Crystal, Space group, System, Method, Remark, Result
Fe2S3O9, "P6_3/m, No. 176", -, PBE+U, -, lattice constant a 7.952 Å; lattice constant c 7.367 Å
Ba2ZrPbO6, P4/mmm, -, GGA-PBE, -, volume 15.8 Å³ per atom
Mo2SeTe3, P3m1, -, HSE06@PBE, -, calculated smallest direct gap 1.298 eV
BiSbTe3, -, nanosheet, GGA-PBE, -, lattice constant a 4.367 Å; lattice constant b 7.586 Å; mean distance to the nearest neighbour 3.048 Å; height between the outermost atoms 7.508 Å
GaAlP2 (gallium aluminum phosphide), "P3m1, No. 156", under uniaxial strain of +0.5% in the [0001] direction, PBE+D3(BJ), -, "hole mass (harmonic mean over directions) 0.325 m_e; energy relative to the unstrained cell 0.255 meV/atom; uniaxial stress, positive in tension 0.837 GPa"
Sr2HfTiO6 (strontium hafnium titanium oxide), "Amm2, No. 38", "biaxial ε∥ = +1.5%, (001) plane", BLYP+U, doubtful, electron effective mass 1.83 electron masses
Ge2SeTe, Cm, "+1.5% uniaxial strain along [010], other dimensions held", r²SCAN, -, mean distance to the nearest neighbour 2.667 Å; shortest distance from Te to its first shell of neighbours 2.786 Å; longest distance from Te to its first shell of neighbours 3.414 Å
Hf3ZrS8 (hafnium zirconium sulfide), "C2/m, No. 12", under uniaxial strain of +1.6% in the [001] direction, PBE+D3(BJ), -, calculated band gap 0.76 eV
NaLi3H4 (sodium lithium hydride), "Pmmm, No. 47", "biaxial ε∥ = +0.75%, (100) plane", SevenNet-0+D3(BJ) (machine-learned potential), -, volume 8.7 Å³ per atom
Cs3RbPt2Cl12 (cesium rubidium platinum chloride), "P-4m2, No. 115", +6.75% shear deformation between [001] and [100], r²SCAN, doubtful, hole mass (harmonic mean over directions) 3.386 m_e
Na3AgS2 (sodium silver sulfide), "Ibam, No. 72", -, HSE06@PBE, -, calculated band gap 3.30 eV
ZrNb3Mo2N6 (zirconium niobium molybdenum nitride), "P3m1, No. 156", "biaxial ε∥ = +2.4%, (0001) plane", GGA-PBE, -, volume 11.3 Å³ per atom
Tl2TeCl6, "Fm-3m, No. 225", -, PET-MAD-S 1.6 (machine-learned potential), without LO-TO splitting, highest zone-center phonon 303 cm⁻¹
SbBP2, "P3m1, No. 156", external pressure of 4.5 GPa, rev-vdW-DF2, -, change in volume -10.86 %
LiCuIn2Se4 (lithium copper indium selenide), "I-4, No. 82", "biaxial ε∥ = -1.5%, (001) plane", PET-OMat-S (machine-learned potential), -, volume 25.7 Å³ per atom
AsSbSTe2, -, nanosheet, r2SCAN+D3(BJ), doubtful, ionization energy 5.86 eV
Cd2SeTe, "R3m, No. 160", "biaxial ε∥ = -3%, (0001) plane", r2SCAN+D4, -, "energy relative to the unstrained cell 14.49 meV/atom; mean in-plane stress, positive in tension -2.468 GPa"
Al3Sb2Bi, "I-4m2, No. 119", -, GGA-PBE, -, elastic constant C13 33.25 GPa; elastic constant C33 69.99 GPa; elastic constant C44 33.58 GPa
zinc-blende SiSn, -, under uniaxial strain of +2% in the [111] direction, GGA-PBE, doubtful: the gap is so narrow that the bands may be inverted, hole mass (harmonic mean over directions) 0.040 m_e
MgHgS2 (magnesium mercury sulfide), "R3m, No. 160", -, GGA-PBEsol, -, bulk modulus 59 GPa
Mg2Cl3Br, P-6m2, -, PET-OMAD-S+D3(BJ) (machine-learned potential), -, formation energy -1.71 eV per atom
Si2GeO6, C222, -2.4% biaxial strain in the (001) plane, GGA-PBEsol, -, longest distance from Ge to its first shell of neighbours 1.727 Å; strain normal to the (001) plane 2.906 %
AlB4N5, R3m, +1% biaxial strain in the (10-10) plane, PET-MAD-S 1.6 (machine-learned potential), -, volume 6.9 Å³ per atom
CdTiSi2O7, C2, -, GGA-PBE, -, volume 11.8 Å³ per atom